First-principles data

Crystal	System	Theory	Mean Z* of O normal to the c axis [e]	Mean Z*33 of O (3 ∥ c) [e]
wurtzite ZnO with Na on 8.33% of the cation sites and Sc on 8.33% of the cation sites	stress-free, one quasi-random Zn40Na4Sc4O48 cell	r2SCAN+rVV10	-2.07	-2.12